| crystal | method | remark | result |
|---|---|---|---|
| gas-phase reaction ZnMeI → ZnMe + I | ωB97M-V//PBE0-D3(BJ) | - | bond dissociation enthalpy at 298 K 327.3 kJ/mol; Gibbs energy of reaction at 298 K and 1 bar 290 kJ/mol; Gibbs energy of reaction at 500 K and 1 bar 263 kJ/mol; Gibbs energy of reaction at 700 K and 1 bar 237 kJ/mol |
| gas-phase reaction TeMe(OSiMe3) → TeMe + OSiMe3 | ωB97M-V//PBE0-D3(BJ) | not checked against measurements; spin-orbit coupling is treated only roughly | bond dissociation enthalpy at 298 K 267.1 kJ/mol; Gibbs energy of reaction at 298 K and 1 bar 218 kJ/mol; Gibbs energy of reaction at 500 K and 1 bar 182 kJ/mol; Gibbs energy of reaction at 700 K and 1 bar 147 kJ/mol |
| gas-phase reaction ZrH(NMe2)3 → Zr(NMe2)3 + H | ωB97M(2)//PBE0-D3(BJ) | not checked against measurements | bond dissociation enthalpy at 298 K 324.1 kJ/mol |
| the gas-phase reaction PCl2(SH) → PCl2 + SH | ωB97M(2)//PBE0-D3(BJ) | not checked against measurements | bond dissociation enthalpy at 298 K 261.1 kJ/mol |